Calculated properties

## Pt8InGa2 in C2/m
r²SCAN results
electronic density of states N(EF) with SO coupling: 0.56 per eV per atom

## AcCI in C2/m
r2SCAN+rVV10 results
electronic density of states N(EF) with SO coupling: 0.29 per eV per atom

## Ba2MgSnTe5 in Cmc2_1
r2SCAN+rVV10 results
electronic density of states N(EF) with SO coupling: 0.04 per eV per atom

## Nb8Sn2Ge in C2/m
r²SCAN results
electronic density of states N(EF) with SO coupling: 0.66 per eV per atom

## Hf2CuIn in P4/mmm
r²SCAN results
electronic density of states N(EF) with SO coupling: 0.58 per eV per atom

## Bi12AlO20 in I23
r²SCAN results
electronic density of states N(EF) with SO coupling: 0.38 per eV per atom

## Ba2ZnSn3 in Fmmm
r²SCAN results
electronic density of states N(EF) with SO coupling: 0.45 per eV per atom

## CaPtAg in Cmcm
r²SCAN results
electronic density of states N(EF) with SO coupling: 0.31 per eV per atom

## La2Pt2SbP in P3m1
r²SCAN results
electronic density of states N(EF) with SO coupling: 0.34 per eV per atom

## AgCo2Te4 in Fd-3m
r²SCAN results
electronic density of states N(EF) with SO coupling: 0.33 per eV per atom

## Hf3NbAl2 in P-3m1
r²SCAN results
electronic density of states N(EF) with SO coupling: 0.83 per eV per atom
cohesive energy with SOC: 5.60 eV atom⁻¹

## MgCoIr in Imma
r²SCAN results
electronic density of states N(EF) with SO coupling: 0.49 per eV per atom
cohesive energy with SOC: 4.44 eV atom⁻¹

## HfPd4Au3 in P4/mmm
r²SCAN results
electronic density of states N(EF) with SO coupling: 0.23 per eV per atom

## TaMo3 in Imma
r²SCAN results
electronic density of states N(EF) with SO coupling: 0.40 per eV per atom

## TlAg3MnSe4 in P-43m
r2SCAN+rVV10 results
electronic density of states N(EF) with SO coupling: 0.42 per eV per atom

## Ba3Au2Sn4 in C2/m
r²SCAN results
electronic density of states N(EF) with SO coupling: 0.51 per eV per atom

## WTe3 in P21/c
r2SCAN+rVV10 results
electronic density of states N(EF) with SO coupling: 0.22 per eV per atom

## Pd4Ag3Au in I4/mmm
r²SCAN results
electronic density of states N(EF) with SO coupling: 0.43 per eV per atom

## Mn3Pd2Au6 in C2/m
r²SCAN results
electronic density of states N(EF) with SO coupling: 0.29 per eV per atom

## TaNbGe2As2 in P4mm
r²SCAN results
electronic density of states N(EF) with SO coupling: 0.30 per eV per atom

## ScMgAuHg in F-43m
r²SCAN results
electronic density of states N(EF) with SO coupling: 0.52 per eV per atom

## Ti3Ir2PdGaAl2 in Amm2
r²SCAN results
electronic density of states N(EF) with SO coupling: 0.23 per eV per atom

## Ti2Ta2NbB6 in Cmmm
r²SCAN results
electronic density of states N(EF) with SO coupling: 0.19 per eV per atom
cohesive energy with SOC: 7.10 eV atom⁻¹

## Y2SnAs in Cmcm
r2SCAN+rVV10 results
electronic density of states N(EF) with SO coupling: 0.35 per eV per atom

## Hf4AuZnN2 in P-6m2
r²SCAN results
electronic density of states N(EF) with SO coupling: 0.41 per eV per atom

## eta-W3Fe3C
r²SCAN results
electronic density of states N(EF) with SO coupling: 0.69 per eV per atom
cohesive energy with SOC: 6.27 eV atom⁻¹

## CaLaCuSn in F-43m
r²SCAN results
electronic density of states N(EF) with SO coupling: 0.29 per eV per atom

## NaCuI2Br6 in P-1
r2SCAN+rVV10 results
electronic density of states N(EF) with SO coupling: 0.22 per eV per atom

## MgPt4 in Imma
r²SCAN results
electronic density of states N(EF) with SO coupling: 0.63 per eV per atom
cohesive energy with SOC: 4.88 eV atom⁻¹

## Bi2Cu2InO4Se2 in I4/mmm
r2SCAN+rVV10 results
electronic density of states N(EF) with SO coupling: 0.19 per eV per atom

## La4SnTe2S in Imma
r2SCAN+rVV10 results
electronic density of states N(EF) with SO coupling: 0.45 per eV per atom

## WNiRhPt3 in Cmcm
r²SCAN results
electronic density of states N(EF) with SO coupling: 0.77 per eV per atom
cohesive energy with SOC: 5.62 eV atom⁻¹